DFT results

Task: estimate the rev-vdW-DF2 result for an ordered monolayer of the carboxylic acid C13H26O2 (R-COOH → RCOO* + H*, R = dodecyl, H* on a surface anion) on bare rutile GeO2(110) (2.8 molecules per nm², 1 per cell) (remark: not checked against measurements; sensitive to the slab's thickness).
Answer: energy of reaction per attached molecule starting from the unfunctionalised substrate and the gas (negative if downhill) -2.84 eV and grafting energy per unit area from the vapour onto the ungrafted surface (negative = favourable) -8.0 eV/nm²

Task: estimate the optB88-vdW on rev-vdW-DF2 geometries result for an ordered monolayer of the alkyne C8H6 (R-C≡CH → RCC* + ½ H2, R = phenyl) on bare Pt(111) (3.75 molecules per nm², 1 per cell) (remark: not checked against measurements).
Answer: energy of reaction per attached molecule starting from the unfunctionalised substrate and the gas (negative if downhill) -1.65 eV